Simulation summary

- delafossite YCuO2 [R-3m], point defect Sb_{Cu}, 1 out of 7: DFT (PBEsol) (remark: doubtful: the result may have an error that comes from the set-up or the analysis) highest spin moment of any atom 0.215 μB
- Mo3RuCo2Si3 [P3m1], point defect Ni_{Si} (next to 3 Co, 3 Mo, 1 Ru and 3 Si), 1 out of 12: MACE-MPA-0 (machine-learned potential) ΔE_sub 0.96 eV